First-principles data

At the DFT (LDA) level, Pb2SeTe [Pmm2, #25] (uniaxial strain ε = +0.8% along [010]) shows a lowest ω_opt(Γ) (< 0 if imaginary) of -42.68 1/cm.
According to WC, Al2TeSSe [Cc, #9] has a harmonic average of the effective mass of holes over crystal directions of 0.612 m₀.
At the DFT-HSE06 level, HfZr2Rh6Ga3 [Immm, #71] (external pressure of 5 GPa) shows a calculated band gap of 0.00 eV.
According to MACE-MPA-0 (machine-learned potential), CsKPb2O3 [C2, #5] has a VRH shear modulus G of 10.14 GPa, a VRH Young's modulus of 25.50 GPa, a Γ-point frequency of the computational cell's topmost phonon branch of 555.3 1/cm, a ΔE_mix vs. I213 K2Pb2O3 and I213 Cs2Pb2O3 of 7.623 meV/atom, a Hill-averaged Poisson ratio of 0.258 and an aggregate compressional wave velocity V_P of 2.326 km s⁻¹.